DFT results

HSE06-D3(BJ)//r2SCAN+rVV10 gives an inhibitor layer of (dimethylamino)trimethylsilane (bound by SiMe3(NMe2) + H* → SiC3H9* + C2H7N) on amorphous Ta<sub>2</sub>O<sub>5</sub> surface bearing 4.7 OH groups per nm² (1.27 nm² supercell) (remark: r2SCAN+rVV10 missed its lab check on layers' densities and losses; one patch of a glass that a learned potential made; the slab has a lower form) a saturation coverage (until sites run out or further molecules gain over 0.9 eV less than the first) of 3.9 molecules per nm². HSE06//r2SCAN+rVV10 predicts that the reaction O(surface) + F2(g) → 2 F(surface) + 1/2 O2(g) on rearranged form of fluorinated monoclinic ZrO2(-111), with F, after replacing 0.8 O per nm² by 2 F each (1.33 nm² cell) (remark: not checked against measurements; a rebuilt layer, which a real surface needn't reach) has a mean reaction energy (from zero up to this coverage) of -4.10 eV. ωB97M-V/C-PCM//B3LYP-D4 with no outer waters predicts that the reaction [Cu(H<sub>2</sub>O)<sub>4</sub>]⁺ + SO<sub>3</sub>²⁻ ⇌ [Cu(SO<sub>3</sub>)(H<sub>2</sub>O)]⁻ + 3 H<sub>2</sub>O in aqueous solution (ligand, in any protonation state: sulfite) (remark: the same calculation in ωB97M-V/SMD missed its lab check) has a log10 of the binding constant at 25 °C of 14.1. r2SCAN+rVV10//rev-vdW-DF2 gives the surface reaction CCHCHCHC(ads) + O(ads) → CCHCHCC(ads) + OH(ads) on Ir(211) (remark: the same calculation in rev-vdW-DF2 missed its lab check) an activation barrier from the separately adsorbed reactants of 1.94 eV. r2SCAN with HSE06 band edges predicts that C at the Nb position in rhombohedral LiNbO<sub>3</sub> in R3c (using elemental reference phases for the atomic chemical potentials) (remark: not checked against measurements) has a formation energy with Fermi level in mid gap of 7.12 eV and a most stable charge with Fermi level in mid gap of -1 e. RPBE//rev-vdW-DF2 predicts that Si-terminated NbSi<sub>2</sub>(10-12) with an adlayer of Cl atoms (surface cell area 1.53 nm²) (remark: not checked against measurements; the surface itself rearranges) has a mean formation energy per adsorbate (6.5 per nm², against Cl2(g)) of -1.79 eV, a mean formation energy per adsorbate (7.8 per nm², against Cl2(g)) of -1.63 eV, a mean formation energy per adsorbate (9.1 per nm², against Cl2(g)) of -1.47 eV and a mean formation energy per adsorbate (11.1 per nm², against Cl2(g)) of -1.29 eV. scalar-relativistic MP2 predicts that a two-atom system of uncharged F and Ti in free space (spin treatment: unrestricted, state: lowest found) (remark: unlike r2SCAN's) has a net number of unpaired spins (1 Å apart) of 1, a net number of unpaired spins (1.4 Å apart) of 1 and a net number of unpaired spins (1.5 Å apart) of 1. transition-state theory on HSE06-D3(BJ)//r2SCAN+rVV10 predicts that the reaction O-H* + MoCl5 → O-MoCl4* + HCl at a full inhibitor layer of acetic acid (bound by AcOH + OH* → C2H3O2* + H2O; 0.7 per nm²) on methyl-terminated amorphous SiO<sub>2</sub> with residual OH (2.8 Si-CH<sub>3</sub> and 1.4 OH per nm²), a model of SiOCH (10 Pa gas pressure, 1.45 nm² cell) (remark: not checked against measurements; one patch of a glass that a learned potential made; the slab may have a lower form; with estimated vibrations) has a log10 of the rate constant of the reaction from the adsorbed state in s⁻¹ (400 °C) of -4.2. ωB97M-V//r2SCAN+rVV10 gives the reaction SiMe3(NMe2) → SiMe3* + NMe2* (dissociative adsorption) on uncovered MgO(100) surface (1.41 nm² surface cell) (remark: r2SCAN+rVV10 missed its lab check on barriers; the saddle covers only part of the step) an activation barrier (from the adsorbed state) of 1.35 eV, a transition-state energy (relative to the separated reactants) of 0.40 eV, a reverse barrier (from an intermediate) of 0.25 eV and an overall barrier (largest rise from any state to a later one) of 1.35 eV. B3LYP-D4/C-PCM with no outer waters predicts that [B(H<sub>2</sub>PO<sub>4</sub>)(OH)<sub>2</sub>]⁰(aq) (trigonal planar, singlet, ligand bound by 1 phosphoryl O, protonated at phosphoryl O ×2; ligand, in any protonation state: phosphate) has a O-H bond length of the most positive H of 0.975 Å, a zero-point energy of 190.2 kJ/mol and a coordination number of B of 3. r2SCAN+rVV10 predicts that the reaction Si-H + H2O → Si-OH + H2 of one molecule with one Si-H bond in amorphous SiCN:H with a hydrogen content of 21 at.% (simulation cell Si<sub>46</sub>N<sub>32</sub>C<sub>26</sub>H<sub>28</sub>) (at one 1.46 Å bond picked as typical, with the attacked Si bonded to 1 H and 3 N, and the leaving H to 1 Si, in the product) (remark: the glass is a bond-switching model) has a distance from the attacked Si to the molecule's O of 1.62 Å. DFT-HSE06 gives Cu on Ti's site in tetragonal SrTiO3 in I4/mcm (charge -1, spin 1, about C1 symmetry, nucleus: Ti with 6 O at 1.87 to 2.04 Å, 3.85 Å from the atom with the most spin, mean of 3 alike) (remark: some of the distortion may be the host's own) a net spin on the atom (in its Voronoi cell) of 0.013 electrons, a net s spin on the atom (in its PAW sphere) of 0.003 electrons, a net p spin on the atom (in its PAW sphere) of 0.005 electrons and a net d spin on the atom (in its PAW sphere) of 0.012 electrons.